Computed values

## RhCl(CO)₂(ads) → RhCl(CO)(ads) + CO(ads) on Zn-covered Rh(111), initial Zn coverage 15.9 atoms nm⁻², in-plane cell area 1.01 nm²
rev-vdW-DF2 results
Rh-C distance in the transition state (breaking bond): 2.98 Å
magnitude of the transition state's imaginary frequency (rigid slab): 39 cm-1
net Bader charge on the adsorbate in the transition state: -0.91 e
zero-point correction to the forward barrier: -0.03 eV

## the reaction RhCl(CO)2* → RhCl(CO)* + CO* on Al/Rh-terminated RhAl(110) precovered with 4.0 C2H5 per nm², 1.01 nm² cell
rev-vdW-DF2 results
Rh-C distance in the transition state (breaking bond): 2.69 Å
magnitude of the transition state's imaginary frequency (rigid slab): 73 cm-1
net Bader charge on the adsorbate in the transition state: -1.17 e
zero-point correction to the forward barrier: -0.01 eV